- 4H-SiC, fluorine–arsenic defect pair (F_C–As_Si), 4H polytype, charge +1, spin 1/2, on the hexagonal site of Si and the quasi-cubic site of C, about C1 symmetry, nucleus: Si with 4 C at 1.88 to 1.89 Å, 2.94 Å from the atom with the most spin: DD-PBE0 on HSE06 geometries (remark: the isotropic part lacks core polarization) isotropic ²⁹Si hyperfine coupling a -38.4 MHz, axial ²⁹Si hyperfine coupling b (A∥ = a + 2b) -2.03 MHz
- diamond cubic Si (Fd-3m), interstitial Cl, charge 0, spin 1/2, about C2 symmetry, nucleus: Si with 4 Si at 2.34 to 2.36 Å, 5.43 Å from the atom with the most spin, mean of 2 alike: PBEsol on HSE06 geometries (remark: the cell is far too small for this state; sensitive to the k-mesh; the isotropic part lacks core polarization) isotropic ²⁹Si hyperfine coupling a -17.5 MHz, axial ²⁹Si hyperfine coupling b (A∥ = a + 2b) -0.74 MHz